| Compound | Space group | Case | Functional | Remark | Result |
|---|---|---|---|---|---|
| the gas-phase dissociative electron attachment e⁻ + GaH(NMe3) → GaH⁻ + NMe3 | - | - | ωB97M-V//ωB97X-D3(BJ) | not checked against measurements | thermochemical threshold energy at 0 K 0.52 eV |
| wurtzite CdS | P63mc | interstitial B | DD-RSH-CAM | a lower state may be missing; this method missed its lab check | transition level above valence band (+3/+1) 1.85 eV; transition level below conduction band (+3/+1) 0.96 eV; transition level above valence band (+1/0) 2.55 eV; transition level below conduction band (+1/0) 0.26 eV |
| OH-terminated α-cristobalite SiO$_{2}$(101) bearing 4.9 single Si–OH groups per square nanometer | - | O atom (in Cl3H2MoO2; bonded to H and Mo; donating an H bond to O; one of 2 alike) of the adsorbed product of the step O-MoOCl3* + H2O → O-MoCl3(OH)2* (earlier: MoOCl4 binds at O-H and loses Cl as HCl), 0.61 nm⁻² coverage | r2SCAN ΔSCF on r2SCAN+rVV10 geometries | its lab check passed, but had no case like this; the product may have lower forms | core-level O 1s binding energy (from the vacuum level of the adsorbate-free surface, calibrated to one measured line) 537.88 eV; core-level O 1s binding-energy shift (relative to the substrate's own line) -0.09 eV; initial-state part of the O 1s shift (relative to the substrate's own line) 1.31 eV; final-state (screening) part of the O 1s shift (relative to the substrate's own line) -1.40 eV |
| freestanding HfO$_{2}$ membrane with (101) faces and 4 cation layers, derived from the polar oIII polymorph (Pca2_1) | - | P ∥ c, 1×2 cell, 1 O²⁻ moved (P− face → P+ face) per 73 Å² | one-shot HSE06 on r2SCAN+rVV10 orbitals and geometries | not checked against measurements; it may have no barrier to the lower form; only metastable; the k-mesh can miss a band edge | ionisation energy (polarization's positive face) 6.93 eV; ionisation energy (polarization's negative face) 6.95 eV; electron affinity (polarization's positive face) 2.52 eV; electron affinity (polarization's negative face) 2.54 eV; computed band gap (counting any surface states) 4.41 eV |
| Sb-substituted ZnO (P63mc, Zn-site dopant fraction 1.39%, dopant density 5.9×10²⁰ cm⁻³) | - | neutral dopant in a 3m configuration, repeated periodically, cell clamped at the dopant-free r2SCAN lattice | r²SCAN | the same calculation in HSE06 missed its lab check; another form is close in energy, and other methods may prefer it | change from spin-orbit coupling in the optical effective mass (undoped host with as many electrons in rigid bands) 0.0 % |
| polar orthorhombic ZrO$_{2}$ whose cation sites are 6.25% La and 6.25% Al, with 3.12% of the O sites vacant to compensate | - | unstressed, disorder represented by a single Zr$_{28}$La$_{2}$Al$_{2}$O$_{62}$ quasirandom cell | r2SCAN+rVV10 | not checked against measurements; the polar phase is strongly distorted | lattice constant a 5.276 Å; lattice constant b 5.097 Å; lattice constant c 5.124 Å |
| amorphous In-Ga-Zn oxide (In:Ga:Zn = 2:1:2) | - | In atom (bonded to 5 O at 2.09 to 2.15 Å), defect-free, quenched sample 4 | r²SCAN | such values missed their lab check, which had only other elements; a learned potential made the glass | quadrupole coupling C_Q of ¹¹⁵In 195 MHz; field-gradient asymmetry η 0.30 |
| the reaction Si2H6* → SiH3SiH2* + H* on Mo(110) precovered with 4.5 N(CH3)2 per nm² | - | 1.12 nm² cell | harmonic transition-state theory on rev-vdW-DF2 | this method missed its lab check on clean surfaces' barriers; the layer rearranges into a higher form than its reference, and a lower one may exist; an adsorbed state may be short-lived; the saddle is mainly another motion than the bond's breaking | log10 of the backward rate constant in s⁻¹ (300 °C, per site at unit coverages) -10.7 |
| gaseous Ti(SiH3)(OMe)3 | - | name: trimethoxo(silyl)titanium | ωB97M-V without VV10//ωB97X-D3(BJ) | not checked against measurements | mean static electronic polarizability 19.2 Å³ |
| gaseous VO2 | - | name: vanadium dioxide | CCSD(T)//ωB97X-D3(BJ) | not checked against measurements | adiabatic electron affinity 1.92 eV |
| Al$_{2}$O$_{3}$ | - | primary Al recoil, corundum structure, PKA coordinated by 6 O, 190-atom supercell, T = 0 K, recoil direction about 3° from [0001] and 46° from the direction to a bonded neighbor, impact parameter 0.1 Å with the Al atom 2.6 Å ahead, single trajectory at a PKA energy of 27.1 eV | HSE06 on r2SCAN geometries | not checked against measurements | potential energy over the perfect crystal's (at the trajectory's highest frame) 17.01 eV |
| gaseous IrH2 | - | name: iridium dihydride | ωB97M-V//ωB97X-D3(BJ) | - | ground-state spin multiplicity 2 |
| additional H atom in a-Ta$_{4}$N$_{5}$ | - | averaged over structural models, half occupation of the deepest site at equilibrium with ideal-gas H$_{2}$ | RPBE on rescaled r2SCAN geometries | not checked against measurements; a learned potential made the glass | log10 of the gas pressure in bar (25 °C) 3.9; log10 of the gas pressure in bar (100 °C) 4.5; log10 of the gas pressure in bar (400 °C) 5.6 |
| Si | - | interstitial Ta atom, charge 0, spin 1/2, about C3v symmetry, nucleus: Si with 4 Si at 2.32 to 2.48 Å and 1 Ta at 2.46 Å, 2.46 Å from the atom with the most spin, mean of 3 alike | DD-PBE0 on HSE06 geometries | sensitive to the k-mesh; the isotropic part lacks core polarization | isotropic ²⁹Si hyperfine coupling a 2.14 MHz; axial ²⁹Si hyperfine coupling b (A∥ = a + 2b) -0.55 MHz |
| surface reaction Mo(NH$_{2}$)Cl$_{3}$(ads) → MoCl$_{3}$(ads) + NH$_{2}$(ads) on Mo/N-terminated β-Mo$_{2}$N(001) | - | - | harmonic transition-state theory on rev-vdW-DF2 | this method missed its lab check on barriers | log10 of the forward rate constant in s⁻¹ (200 °C) 1.5; log10 of the forward rate constant in s⁻¹ (300 °C) 3.5; log10 of the forward rate constant in s⁻¹ (400 °C) 4.9; log10 of the backward rate constant in s⁻¹ (300 °C, per site at unit coverages) 8.7 |
| an adatom of C on free-standing monolayer phosphorene | - | - | HSE | the same atoms are lower as another defect; such values missed their lab check | transition level above valence band (+1/0) -0.16 eV; transition level below conduction band (+1/0) 1.75 eV; transition level relative to the vacuum level (+1/0) -5.61 eV; transition level above valence band (0/-1) 1.09 eV; transition level below conduction band (0/-1) 0.50 eV; transition level relative to the vacuum level (0/-1) -4.36 eV |
| ZnEt2 adsorbed on fluorinated wurtzite ZnO(10-10), with 11.9 F per nm² | - | associative (non-dissociative) adsorption at 0.50 nm⁻² | rev-vdW-DF2//r2SCAN+rVV10 | not checked against measurements; the surface is metastable, as it has a lower form; a bond of the surface opens | adsorption energy (negative if bound) -0.89 eV |
| the reaction NHNH* → NHN* + H* on Rh(211) | - | - | RPBE//rev-vdW-DF2 | not checked against measurements | reaction energy (each species adsorbed separately) -0.30 eV |
| transition state of the gas-phase oxidative addition Rh(acac) + Si2H6 → Rh(SiH3)2(acac) | - | singlet path, step 2 of 2; acac: acetylacetonate | ωB97X-D3(BJ) | - | Si-Si distance (bond that the reaction breaks) 2.66 Å; Si-Si Mayer bond order (bond that the reaction breaks) 0.43; Rh-Si distance (shorter bond that the reaction forms) 2.12 Å; Rh-Si Mayer bond order (shorter bond that the reaction forms) 1.14; Rh-Si distance (longer bond that the reaction forms) 2.35 Å; Rh-Si Mayer bond order (longer bond that the reaction forms) 0.76 |
| gallium zinc oxide (amorphous, 2 Ga per 1 Zn) | - | Zn atom (bonded to 4 O; 3.00 Å from the defect) at an O vacancy holding one H (charge -1; as H on metal; the missing O was bonded to 3 Ga; nearest metals Ga at 1.8 Å, Ga at 2.4 Å, Ga at 2.5 Å, Ga at 2.6 Å and Zn at 3.0 Å) | LAK on r2SCAN geometries | such values missed their lab check; a learned potential made the glass; metals trap two of the electrons, and in HSE06 such forms are almost never as stable as charge +1 | quadrupole coupling C_Q of ⁶⁷Zn -16.6 MHz |
| diffusion of the Si vacancy along the coincidence interface of tetragonal WSi2(110) with Si-terminated 3C-SiC(111) | - | matched at 4:9 surface cells, rotated by 0.2°, SiC strained by -1.7% and -2.5% | RPBE | the same calculation in r2SCAN missed its lab check; an idealized interface | segregation energy from the same defect in bulk WSi2 (negative if bound) -0.10 eV |
| gas-phase dissociative electron attachment e⁻ + ZnCl(NEt2) → ZnCl + NEt2⁻ | - | - | B2GP-PLYP-D3(BJ)//ωB97X-D3(BJ) | not checked against measurements | thermochemical threshold energy at 0 K 2.33 eV |
| zinc-blende BN | - | O on the N site, N↑ − N↓ equivalent to 0 μB at q = +1 and 1 μB at q = 0 | r²SCAN | one charge is never the lowest (negative U); such energies were too low in their lab check | vertical photoionization energy (electron release from charge 0) 1.19 eV; vertical emission energy if radiative (hole capture at charge 0) 3.80 eV |
| gas-phase ion-pair formation e⁻ + SiEtF → SiF⁻ + C2H5⁺ + e⁻ | - | - | B2GP-PLYP-D3(BJ)//ωB97X-D3(BJ) | not checked against measurements | thermochemical threshold energy at 0 K 10.26 eV |